DFT results

[DFT (r2SCAN)] double perovskite Ca₂FeIrO₆: calculated band gap = 0.13 eV
[DFT (r2SCAN)] Fe8Al2Si (C2/m): enthalpy of formation = -0.17 eV per atom
[DFT (r2SCAN)] Gd₃AsS₂ (P3̄m1): magnetization M = 0.00 Bohr magnetons per atom
[DFT (r2SCAN)] Ba₃La₄O₉ (Cc): enthalpy of formation = -3.31 eV per atom